LAK on r²SCAN geometries predicts that In:CdS in the wurtzite (P6₃mc) structure at [In] = 2.8×10²⁰ cm⁻³, i.e. 1.39% of the Cd sites (neutral dopant repeated periodically, cell clamped at the dopant-free r2SCAN+rVV10 lattice, SO coupling ignored) (remark: not checked against measurements) has a free-electron count per dopant of 1.
r2SCAN meta-GGA predicts that Zn2SnO4 (P4122) with W on 6.25% of the Sn sites (7.7×10²⁰ cm⁻³) (periodic array of neutral dopants, at the undoped r2SCAN lattice, no spin-orbit coupling) (remark: not checked against measurements; one dopant per cell can't show mixed charge states; dopant states pin the Fermi level, so the carrier count is an estimate) has a free-electron count per dopant of 0.90.